Within r2SCAN+rVV10, HfBa2S4 in Pnma is found to have a NN Hf–S separation of 2.34 Å and a NN Ba–S separation of 3.08 Å.
Within DFT (r2SCAN), GaZn3Ir2Sr2 in Cm is found to have a NN Ir–Ga separation of 2.52 Å, a NN Ir–Zn separation of 2.54 Å and a NN Sr–Ir separation of 3.07 Å.
Ga11Zn in P6/mmm was studied in DFT (r2SCAN), where its Ga–Ga nearest-neighbor distance equals 2.72 Å and its Zn–Zn nearest-neighbor distance equals 2.79 Å.
Within DFT (r2SCAN), Sc2Au2Zn3 in C2/m is found to have a Zn–Zn nearest-neighbor distance of 2.45 Å, a NN Au–Zn separation of 2.61 Å and a NN Sc–Au separation of 2.84 Å.
C9H9BN6O3 in P6_3/m was studied in r2SCAN+rVV10, where its NN H–O separation equals 0.99 Å, its NN C–H separation equals 1.08 Å, its NN C–N separation equals 1.30 Å and its NN B–O separation equals 1.37 Å.
InK2Cl4F in P4/mmm was studied in r2SCAN+rVV10, where its NN In–F separation equals 2.11 Å, its NN In–Cl separation equals 2.49 Å and its NN K–Cl separation equals 3.29 Å.
Within r2SCAN+rVV10, C7H6FNO4 in C2/c is found to have a NN H–O separation of 1.03 Å, a NN H–N separation of 1.06 Å, a NN C–H separation of 1.08 Å, a NN C–O separation of 1.22 Å, a C–C nearest-neighbor distance of 1.38 Å and a NN H–F separation of 1.43 Å.
AlAg3S3 in P2_1/c was studied in DFT (r2SCAN), where its NN Al–S separation equals 2.21 Å and its NN Ag–S separation equals 2.50 Å.
Within DFT (r2SCAN), Ba2CrTaS6 in Fm-3m is found to have a NN Cr–S separation of 2.40 Å, a NN Ta–S separation of 2.43 Å and a NN Ba–S separation of 3.41 Å.
Rh6VNb in P4/mmm was studied in DFT (r2SCAN), where its Rh–Rh nearest-neighbor distance equals 2.66 Å, its NN V–Rh separation equals 2.66 Å and its NN Nb–Rh separation equals 2.70 Å.
Within r2SCAN+U+rVV10, C8H18Cl3FeN2O6 in C2 is found to have a NN H–O separation of 0.98 Å, a NN N–H separation of 1.04 Å, a NN H–C separation of 1.08 Å, a NN C–O separation of 1.23 Å, a NN H–Cl separation of 2.02 Å and a NN Fe–O separation of 2.03 Å.
KTh2(PO4)3 in C2/c was studied in DFT (r2SCAN), where its NN P–O separation equals 1.52 Å, its NN Th–O separation equals 2.35 Å and its NN K–O separation equals 2.77 Å.
Within r2SCAN+rVV10, C20H14F4I2N2O4 in P-1 is found to have a NN C–H separation of 1.08 Å, a NN C–O separation of 1.21 Å, a NN C–F separation of 1.34 Å, a NN C–N separation of 1.34 Å, a C–C nearest-neighbor distance of 1.38 Å and a NN C–I separation of 2.10 Å.
In3Rh3Mg2 in Immm was studied in DFT (r2SCAN), where its NN Mg–Rh separation equals 2.68 Å and its NN Rh–In separation equals 2.77 Å.
MnVS4 in P2/m was studied in r2SCAN+rVV10, where its NN Mn–S separation equals 2.33 Å and its NN V–S separation equals 2.36 Å.
Within DFT (r2SCAN), EuTl2P4O12 in I-4 is found to have a NN P–O separation of 1.48 Å, a NN Eu–O separation of 2.55 Å and a NN Tl–O separation of 2.87 Å.
Within DFT (r2SCAN), Sr8Ba in I4/mmm is found to have a Sr–Sr nearest-neighbor distance of 4.30 Å and a NN Ba–Sr separation of 4.38 Å.
Pd4AuBi in C2/m was studied in DFT (r2SCAN), where its NN Pd–Au separation equals 2.81 Å and its NN Pd–Bi separation equals 2.84 Å.
KNiUS3 in Cmcm was studied in DFT (r2SCAN), where its NN Ni–S separation equals 2.26 Å, its NN U–S separation equals 2.67 Å and its NN K–S separation equals 3.23 Å.
ThLi2I6 in P-31c was studied in r2SCAN+rVV10, where its NN Li–I separation equals 3.01 Å and its NN Th–I separation equals 3.07 Å.
Within DFT (r2SCAN), MgBa3Si2 in Ibam is found to have a NN Mg–Si separation of 2.88 Å and a NN Ba–Si separation of 3.28 Å.
GaRh6Nb5 in Immm was studied in DFT (r2SCAN), where its NN Rh–Ga separation equals 2.59 Å, its NN Nb–Rh separation equals 2.68 Å and its Nb–Nb nearest-neighbor distance equals 2.72 Å.
Within r2SCAN+rVV10, Hg2KCsSb2 in P-3m1 is found to have a NN Hg–Sb separation of 2.80 Å, a NN K–Hg separation of 3.66 Å and a NN Cs–Sb separation of 3.99 Å.
Within r2SCAN+U+rVV10, CrInRb2Br6 in Fm-3m is found to have a NN Cr–Br separation of 2.56 Å, a NN In–Br separation of 2.90 Å and a NN Rb–Br separation of 3.86 Å.